Calculated properties

Fe2Cu4InGa [P4/mmm, no. 123] by DFT (r2SCAN) => N(E) within ~0.2 eV of E_F 0.587 states/eV per atom, near-E_F spin polarization -51.00 %, largest on-site spin moment 2.779 μ_B
Ca2Al2O5 [Ima2] by PBEsol0 => computed E_gap 5.9 eV
Ca2In [Pnma], +2% biaxial strain in the (001) plane by LAK => N(E) within ~0.4 eV of E_F 0.724 states/eV per atom
manganese distannide (MnSn2) [I4/mcm, no. 140], +2.4% biaxial strain in the (110) plane by hybrid DFT (HSE06) => N(E) within ~0.2 eV of E_F 0.386 states/eV per atom, near-E_F spin polarization -21.00 %, largest on-site spin moment 4.104 μ_B; vs experiment: unstrained MnSn2 (I4/mcm): ordered moment 2.33 μB (for Mn)
Cd4HfSiO8 [P2/m, no. 10] by SevenNet-l3i5+D3(BJ) (machine-learned potential) => volume per atom 12 Å^3/atom
epsilon-tricobalt nitride, -1.6% biaxial strain in the (10-10) plane by DFT (PBEsol) => c-axis lattice parameter 4.205 angstrom, mass density 8.717 g/cc, mean NN distance 1.832 angstrom, minimum first-shell distance around N 1.828 angstrom, distance from N to its farthest first-shell neighbor 1.847 angstrom, out-of-plane strain ε_⊥ for the (10-10) orientation 1.743 %; vs experiment: unstrained Co3N (hexagonal close-packed): density 7.92 g/cm³
Re7Fe [Fm-3m, no. 225], on the lattice of Mn7Fe by MS-PBEl => N(E) within ~0.2 eV of E_F 0.576 states/eV per atom, largest on-site spin moment 0.000 μ_B
TaFe3 [Pm-3m, no. 221] by DFT (r2SCAN) (remark: doubtful) => C11 19.15 GPa, C12 310.5 GPa, C44 -150.4 GPa